Computed values

compound	symmetry	functional	G [GPa]	Young's modulus (Y) [GPa]	experiment
Lu₆Al₂C	P4/mmm	r2SCAN+rVV10	60	142	-
KMgP	P4/nmm	r2SCAN+rVV10	22	56	-
LaPd4As2	P42/mnm	r2SCAN meta-GGA	44	119	-
triiron aluminide	R3̄m	r2SCAN meta-GGA	80	207	Fe3Al (Fm-3m): Young's modulus 141 GPa
YbAuSi	Imm2	r2SCAN+rVV10	55	140	-
Nb₄NiBi₂	I4/mcm	r2SCAN meta-GGA	56	145	-
Y₂Re₃Si₅	P4/mnc	r2SCAN meta-GGA	96	243	-
Cs3PO4	Pnma	r2SCAN meta-GGA	13	35	-
BeSnP2	I-42d	r2SCAN+rVV10	55	135	-
BaAlH₅	Pmn2₁	r2SCAN meta-GGA	17	41	-
Zr₅InPb₃	P6₃/mcm	r2SCAN meta-GGA	61	153	-
Na₂Se₂O₇	P1̄	r2SCAN+rVV10	17	44	-
InNbO4	C2/m	r2SCAN meta-GGA	46	127	-
Co₂₃Rh₂₄InAs₂₄	Pm	r2SCAN meta-GGA	53	146	-
Y₂PdGa	P2₁/m	r2SCAN meta-GGA	24	66	-
CrB-type YCo	-	r2SCAN meta-GGA	31	81	-
Sn₈Ge₁₅ReO₄₈	P1	r2SCAN meta-GGA	47	117	-
Zr₆O₂N	Pnnm	r2SCAN meta-GGA	105	260	-
CaMgSi	Pnma	r2SCAN+rVV10	45	106	-
S₂O₅F₂	P4̄2₁c	r2SCAN+rVV10	6	15	-
scandium tellurate	P321	r2SCAN meta-GGA	73	191	-
Zr5Sb3P	P63/mcm	r2SCAN meta-GGA	61	155	-
Li₃Cu₇P₄	R3m	r2SCAN meta-GGA	30	82	-
Sc₂NiSi₃	Fmmm	r2SCAN meta-GGA	76	187	-